First-principles data

Within MACE-MPA-0+D3(BJ) (machine-learned potential), ordered BaTe0.25Se0.75 (Pm-3m, #221) is found to have an aggregate shear-wave velocity V_S of 2.161 km s⁻¹ and a Debye temperature derived from elastic moduli of 213.2 K. Pd3Co2Fe (Cm, #8) was studied in EAM (force field), where its aggregate shear-wave velocity V_S equals 2.135 km s⁻¹ and its Debye temperature derived from elastic moduli equals 303.5 K. ordered In0.5Sc0.5N (Pmmn, #59) was studied in LDA, where its aggregate shear-wave velocity V_S equals 4.239 km s⁻¹ and its Debye temperature derived from elastic moduli equals 619.4 K. TlK3Cl4 (Pm-3m, #221) was studied in SevenNet-l3i5 (machine-learned potential), where its aggregate shear-wave velocity V_S equals 1.725 km s⁻¹ and its Debye temperature derived from elastic moduli equals 177.6 K. ordered Hg0.5Zn0.25Cd0.25Te (I-42m, #121) was studied in PBE, where its aggregate shear-wave velocity V_S equals 1.605 km s⁻¹ and its Debye temperature derived from elastic moduli equals 165.3 K. Within PET-OMAD-S (machine-learned potential), Nb8C3N3 (C222, #21) is found to have an aggregate shear-wave velocity V_S of 4.056 km s⁻¹ and a Debye temperature derived from elastic moduli of 587.2 K. Within PET-OMAD-S (machine-learned potential), BiPd6Sb3Se4 (Cm, #8) is found to have an aggregate shear-wave velocity V_S of 1.355 km s⁻¹ and a Debye temperature derived from elastic moduli of 166.9 K. Within PET-OMat-S (machine-learned potential), ordered Ga0.5Al0.5As0.25P0.75 (Fmm2, #42) is found to have an aggregate shear-wave velocity V_S of 3.627 km s⁻¹ and a Debye temperature derived from elastic moduli of 430.8 K.